alpha-bismuth triborate was studied in mBJ (remark: doubtful), where its orientationally averaged effective hole mass (harmonic average) equals 1.605 mₑ.

Within LDA, InGaAl2O6 in R3 is found to have an orientationally averaged effective hole mass (harmonic average) of 1.811 mₑ.

Mg2GeSnO6 in Cc was studied in r²SCAN, where its orientationally averaged effective hole mass (harmonic average) equals 4.416 mₑ.

CsAlSe2 in Fd-3m was studied in GGA-PBEsol (remark: doubtful), where its orientationally averaged effective hole mass (harmonic average) equals 0.783 mₑ.

Within GGA-PBEsol, cubic lead zirconate (remark: doubtful) is found to have an orientationally averaged effective hole mass (harmonic average) of 1.545 mₑ.

Within GGA-PBE, CdZn5O6 in Pmm2 (biaxially strained by +1.6% in the (001) plane) is found to have an orientationally averaged effective hole mass (harmonic average) of 0.213 mₑ, an E_strained − E_unstrained of 1.768 meV per atom and an average in-plane normal stress (+ tensile, − compressive) of 1.357 GPa.

Within WC, GeSi3O8 in C2/m (biaxially strained by +2% in the (100) plane) is found to have an orientationally averaged effective hole mass (harmonic average) of 1.299 mₑ.

Within r²SCAN, In2Al2S5O in C2 is found to have an orientationally averaged effective hole mass (harmonic average) of 0.685 mₑ.

sodium bismuth titanate in P4mm was studied in r²SCAN (remark: doubtful), where its orientationally averaged effective hole mass (harmonic average) equals 1.508 mₑ.

Within GGA-PBE, Si2N2O in Cmc21 (-1.2% biaxial strain in the (010) plane) (remark: doubtful) is found to have an orientationally averaged effective hole mass (harmonic average) of 2.780 mₑ.

CaZn3O4 in I-42m (under uniaxial strain of +0.5% in the [100] direction) was studied in GGA-PBEsol, where its orientationally averaged effective hole mass (harmonic average) equals 1.050 mₑ, its E_strained − E_unstrained equals 0.040 meV per atom and its tension-positive uniaxial stress equals 0.236 GPa.

Within GGA-PBEsol, Ca2MgZn3O6 in R3 (-2% biaxial strain in the (0001) plane) is found to have an orientationally averaged effective hole mass (harmonic average) of 1.974 mₑ.

GaAlP2 in P3m1 (uniaxially strained by +1% along [0001], zero transverse strain) was studied in r²SCAN, where its orientationally averaged effective hole mass (harmonic average) equals 0.335 mₑ, its E_strained − E_unstrained equals 1.223 meV per atom and its tension-positive uniaxial stress equals 1.899 GPa.

Within PBE+D3(BJ), In2Ga4P5As in Cm is found to have an orientationally averaged effective hole mass (harmonic average) of 0.213 mₑ.

Within PBE+D3(BJ), MoWS2Se2 in P-6m2 (biaxially strained by +1.5% in the (0001) plane, cell otherwise fixed) is found to have an orientationally averaged effective hole mass (harmonic average) of 0.702 mₑ, an E_strained − E_unstrained of 6.374 meV per atom and an average in-plane normal stress (+ tensile, − compressive) of 3.732 GPa.

NaAsF6 in Fm-3m was studied in LDA (remark: doubtful), where its orientationally averaged effective hole mass (harmonic average) equals 4.578 mₑ.